First-principles data

- VO(SO4) (Cc, #9): r2SCAN+U+rVV10 formation energy -1.92 eV/atom [measured: VO(SO4) (phase not stated): formation enthalpy = -312.5 kcal/mol (298 K)]
- Zr36Ni11BiN12 (Pm, #6): r²SCAN crystallographic density Dx 7.14 g/cc, formation energy with respect to competing phases 117 meV/atom, atomisation energy per atom 6.19 eV/atom, DOS(EF) 0.56 per eV per atom
- NaSiO(OH)3 (P213, #198): HSE calculated energy gap 6.58 eV
- La3Nd2Ge3 (P63/mcm): r²SCAN cell volume per atom 29.8 A^3/atom